DFT results

orthorhombic Nb-Pt-Au compound Nb2PtAu2 (space group Immm, #71) by DFT (r2SCAN) -> field gradient Vzz (Au) -3.25 ×10²¹ V/m², field gradient's asymmetry (Au) 0.61, quadrupole coupling size (Au) 43.0 MHz, highest NQR line (Au) 22.8 MHz
Mg3BiN (space group Pm-3m), O on Bi's site, in the growth that favours it most by r2SCAN with HSE06 band edges -> formation energy with Fermi level at valence band top (charge +1) 1.96 eV